First-principles data

Compound, Space group, Case, Method, Ionization potential [eV]
CaCrF₆, "R-3, no. 148", "(0001) facet, half a plane of Ca termination above 3 F, from the bulk band edges", r²SCAN+U, 8.74